Calculated properties

We ran r2SCAN on PaHfSe4 (P2/m) (remark: the magnetic order is undecided) and found that its max. atomic moment is 0.76 μ_B, its μ_0M is 0.07 T, its magnitude of the spin polarisation P at the Fermi energy is 92 % and its E(lowest non-FM order) − E(FM) is 0.0 meV per magnetic atom.